First-principles data

According to PET-OMat-S (machine-learned potential), Na2LiAsSe4 (I-4) has a formation energy of -0.70 eV per atom.
According to r²SCAN+D3(BJ), C2H4FNO (P-1) has a formation energy of -0.68 eV per atom.
According to HSE, MgLu2B6 (P6_3/mmc) (remark: doubtful: it includes the strain energy of another functional's geometry) has a formation energy of -0.49 eV per atom.
According to HSE, Sn3Pb2Si (P3m1) (remark: doubtful: it includes the strain energy of another functional's geometry) has a formation energy of 0.22 eV per atom.
At the r²SCAN level, Ni2Ag2Sn3 (Amm2) (remark: doubtful: it includes the strain energy of another functional's geometry) shows a formation energy of 0.17 eV per atom.
According to MACE-MPA-0 (machine-learned potential), PdGa4 (Ccce) has a formation energy of -0.24 eV per atom.
According to RPA@r²SCAN, BSe (P63/mmc) has a formation energy of 1.00 eV per atom.
According to GGA-PBEsol, LaFeIrGa2 (I-4m2) has a formation energy of -0.47 eV per atom.
At the LDA level, VW2Se6 (P-31m) shows a formation energy of -0.49 eV per atom.
At the PET-OMat-S (machine-learned potential) level, Ba2RhPdSn4 (Amm2) shows a formation energy of -0.66 eV per atom.
According to r²SCAN, GaAlBSb3 (Cm) (ordering with P1 symmetry, 57% of pairs unlike) has a formation energy of 0.06 eV per atom.
According to HSE, Co4PtSi5 (P4/m) (remark: doubtful) has a formation energy of -0.23 eV per atom.
According to GGA-PBEsol, Na2I3BrF2 (I4mm) has a formation energy of -1.30 eV per atom.
According to LDA, RuSbP (Pmn21) (remark: doubtful: it includes the strain energy of another functional's geometry) has a formation energy of -0.42 eV per atom.
At the r²SCAN level, Ti4AuC2As (P-6m2) shows a formation energy of -0.90 eV per atom.
At the LDA level, ZnHg2S2Se (C2) shows a formation energy of -0.39 eV per atom.
According to rev-vdW-DF2, MgIn2Se4 (R-3m) has a formation energy of -0.73 eV per atom.
According to r²SCAN, AuCuBr6 (R-3) has a formation energy of -0.27 eV per atom.
According to GGA-PBEsol, Pd2InTe (P-6m2) has a formation energy of -0.44 eV per atom.
According to PET-MAD-S 1.6 (machine-learned potential), Nb6AlIn (Pm-3) has a formation energy of -0.14 eV per atom.
At the r²SCAN level, LiIn3P2Te2 (P-4m2) shows a formation energy of -0.56 eV per atom.
According to WC, MgAg2SnS4 (I-42m) has a formation energy of -0.55 eV per atom.
At the GGA-PBEsol level, MnMoFe2As4 (Pm) shows a formation energy of -0.25 eV per atom.
At the LDA level, AgAlSe2 (P3m1) (remark: doubtful: it includes the strain energy of another functional's geometry) shows a formation energy of -0.50 eV per atom.
At the r²SCAN level, PdAu2Fe4 (Cmmm) (remark: doubtful: it includes the strain energy of another functional's geometry) shows a formation energy of 0.04 eV per atom.
At the N12 level, C18H12AgS12 (P-1) (remark: doubtful: it includes the strain energy of another functional's geometry) shows a formation energy of 0.09 eV per atom.
According to HSE, Ta2W6NbCr (Amm2) (remark: doubtful: it includes the strain energy of another functional's geometry) has a formation energy of 0.08 eV per atom.
According to SevenNet-l3i5 (machine-learned potential), MnRh4Au (P-1) has a formation energy of 0.00 eV per atom.
At the MACE-MPA-0 (machine-learned potential) level, Sr2OsBiO6 (R-3) shows a formation energy of -2.00 eV per atom.
At the r²SCAN level, Ca2CoNi3P4 (P-4m2) (remark: doubtful: it includes the strain energy of another functional's geometry) shows a formation energy of -0.85 eV per atom.
According to HSE, Mn6Ga2Al (C2/m) (remark: doubtful: it includes the strain energy of another functional's geometry) has a formation energy of 0.04 eV per atom.
According to LDA, C8H7PO2 (P2_1) (remark: doubtful: it includes the strain energy of another functional's geometry) has a formation energy of -0.15 eV per atom.